Within r²SCAN-D4//ωB97X-D3(BJ), the gas-phase dissociative electron attachment e⁻ + InH2(NEtMe) → InH(NEtMe) + H⁻ (remark: not checked against measurements) is found to have a reaction threshold energy from thermochemistry at 0 K of 2.22 eV.
gaseous GaMe2(PH3) (name: dimethyl(phosphine)gallium) was studied in ωB97M-V//ωB97X-D3(BJ), where its Ga(4p) character of the hole left by vertical ionisation equals 45 %, its Ga(4s) character of the hole left by vertical ionisation equals 18 %, its H(1s) character of the hole left by vertical ionisation equals 11 %, its C(2p) character of the hole left by vertical ionisation equals 10 %, its portion of the vertically ionised orbital falling outside the shells occupied in the free atoms equals 9 % and its root-mean-square (RMS) radius of the orbital from which the electron is removed in vertical ionization equals 2.0 Å.